DFT results

Cu2PdSn [Fm-3m] by DFT (r2SCAN) (remark: doubtful) -> electronic DOS in a window of about ±0.2 eV centered on the Fermi energy 0.314 states/eV per atom, mean magnitude of the group velocity on the Fermi surface 10.36 10⁵ m/s
CoPt3Cu2 [P3m1], (11-20) in-plane biaxial strain of -4.5%, no out-of-plane cell relaxation by DFT (PBEsol) -> electronic DOS in a window of about ±0.2 eV centered on the Fermi energy 0.703 states/eV per atom, spin polarization near E_F -35.27 %, max. atomic spin moment m_s 1.714 Bohr magnetons, mean in-plane stress σ_∥ (positive = tensile) -31.53 GPa
L1₁-ordered CuPt by DFT (r2SCAN) -> electronic DOS in a window of about ±0.2 eV centered on the Fermi energy 0.387 states/eV per atom, mean magnitude of the group velocity on the Fermi surface 8.027 10⁵ m/s
fluorite-type gold dialuminide, [111] axis strained uniaxially by -1% by optB88-vdW -> electronic DOS in a window of about ±0.2 eV centered on the Fermi energy 0.312 states/eV per atom, mean magnitude of the group velocity on the Fermi surface 10.90 10⁵ m/s, energy difference ΔE with respect to the unstrained lattice 0.811 meV atom⁻¹, uniaxial tensile stress (negative in compression) -1.284 GPa